Calculations on the recoil ejection of Cu from the surface of clean (111)-oriented copper surface (outermost Cu atom (9 Cu–Cu bonds to the surface) given a recoil energy of 5.187 eV along the outward normal, 0.66 nm² cell, 0 K, single trajectory) with r²SCAN molecular dynamics (remark: may be off, as the trajectory didn't conserve energy well) yield a rise of the Cu (at 14.41 fs) of 0.56 Å, a rise of the Cu (at 26.34 fs) of 1.01 Å, a rise of the Cu (at 41.77 fs) of 1.55 Å, a rise of the Cu (at 59.2 fs) of 2.08 Å, a rise of the Cu (at 76.1 fs) of 2.52 Å and a rise of the Cu (at 100.71 fs) of 3.05 Å.